Pt6PdSc(1 1 3) surface [P4/mmm, No. 123] | r²SCAN | WF: 5.09 eV
AgCu8(1 1 0) surface [I4/mmm, No. 139] | r²SCAN | WF: 4.45 eV
Fe2ErSi2(1 0 5) surface [I4/mmm, No. 139] | r²SCAN | WF: 3.63 eV
ErNiSn [Pnma], (201) surface, no spin | r²SCAN | WF: 3.67 eV
Pd4Lu3(11-20) surface [R-3, No. 148] | r2SCAN+rVV10 | WF: 4.05 eV
Al2Ca3Ge3(2 0 1) surface [Pnma, No. 62] | r²SCAN | WF: 2.90 eV
FeTaAs(1 1 0) surface [Pnma, No. 62] | r²SCAN | WF: 4.68 eV
InCu2Sc2(2 0 1) surface [P4/mbm, No. 127] | r²SCAN | WF: 3.73 eV